{"compound": "CAtN", "space_group": "R3m", "method": "PET-MAD-S 1.6+D3(BJ) (machine-learned potential)", "elastic constant C44 [GPa]": 1.60, "Poisson's ratio (Hill average)": 0.272}